Compound & Symmetry & Case & Method & Remark & Result \\
\hline
Ni3PdCu8Si4 & Immm & - & PET-OMat-S (machine-learned potential) & - & polycrystalline shear wave velocity 1.999 km/s; θ$_{D}$^el 295.7 K \\
InAl$_{5}$P$_{4}$Sb$_{2}$ & P1, no. 1 & Te$_\text{P}$ (site 2 of 4), substitution level 1/12 & HSE & - & calculated widest band gap in the vicinity of the Fermi level 1.170 eV; calculated energy separation between the highest filled and lowest empty states 0.000 eV \\
In4GaPSb4 & Cm & (010) surface, 6.7 Å film & HISS & - & calculated energy gap 0.87 eV \\
A15 Nb$_{3}$Pt & Pm$\bar{3}$n, no. 223 & Hf$_\text{Nb}$, substitution level 1/24 & MS-PBEl & doubtful: it includes the strain energy of another functional's geometry & substitution energy E$_{sub}$ -0.40 eV \\
TiW$_{2}$ & I4/mmm, no. 139 & W$_\text{Ti}^{0}$, periodic cell with 27 atoms & r²SCAN & - & avg. 1NN radial relaxation around the defect (+ outward, − inward) -0.024 Å; largest displacement of a host atom 0.025 Å \\
Ta$_{2}$AuAl & I4/mmm, no. 139 & - & PET-MAD-S 1.6 (machine-learned potential) & - & bulk modulus 185 GPa \\
KAsSeO6 & P312 & - & HSE & - & calculated energy gap 4.97 eV \\
Nb2WMo8 & C2/m & (001) surface, 6.8 Å film & r2SCAN+rVV10 & - & DOS within ~0.2 eV of E$_{F}$ 1.033 states/eV per atom \\
NbPd$_{9}$Ag$_{2}$ & P4/mmm, no. 123 & Cd$_\text{Ag}$, substitution level 1/4 & r²SCAN & - & lattice parameter a 3.952 Å; c-axis lattice parameter 11.90 Å; average of the 12 shortest interatomic distances from the doping site 2.825 Å; volume change per atom 0.445 % \\
ordered Na$_{0.8}$Li$_{0.2}$I & Immm, no. 71 & V$_\text{Li}^{0}$, periodic cell with 50 atoms & GGA-PBEsol & - & calculated widest band gap in the vicinity of the Fermi level 3.680 eV; calculated energy separation between the highest filled and lowest empty states 0.000 eV \\
Y$_{3}$Rh$_{2}$AgIn$_{3}$ & P31m, no. 157 & Y$_\text{Rh}^{0}$, 27 atoms per supercell, pure elements as reference & SevenNet-0 (machine-learned potential) & - & defect formation energy 1.74 eV \\
Ag$_{2}$GeSTe$_{2}$(010) surface & Cmc2$_{1}$, no. 36 & 3.6 Å thick & r²SCAN & - & γ$_{surf}$ 0.19 J m-2 \\
AlB2-type TaB$_{2}$ & - & Al$_\text{Ta}$, 12.5% Al doping & GGA-PBEsol & - & DOS within ~0.4 eV of E$_{F}$ 0.304 states/eV per atom \\
1T-TiS$_{2}$ & P$\bar{3}$m1, no. 164 & Zr$_\text{Ti}$, substitution level 1/9 & rVV10 & - & substitution energy E$_{sub}$ -0.57 eV \\
Co$_{3}$Pt$_{4}$Cu(110) surface & P4/mmm, no. 123 & 3.8 Å thick & GGA-PBEsol & - & γ$_{surf}$ 2.44 J m-2 \\
ordered Rb$_{0.5}$Li$_{0.5}$Br & Immm, no. 71 & - & r2SCAN+D3(BJ) & - & electron effective mass 0.38 m0 \\